Calculated properties

At the r²SCAN on r²SCAN+rVV10 geometries level, a surface Mo atom (bonded to 10 Mo, and to I of the adsorbate; level with the adsorbate-free surface's top heavy atom; one of 6 alike) beside reacted SiH2I2 (split into Si (on Mo), 2 × H (on Mo) and 2 × I (on Mo)) on bare Mo(110) (coverage 0.89 per nm²) (remark: other products may be lower) shows a Bader charge of Mo (ground state) of 0.06 e, a Bader charge of Mo (with the core hole, counting its charge) of -0.39 e and a range of the initial-state Mo 3d5/2 shifts over the like atoms (highest less lowest) of 0.11 eV.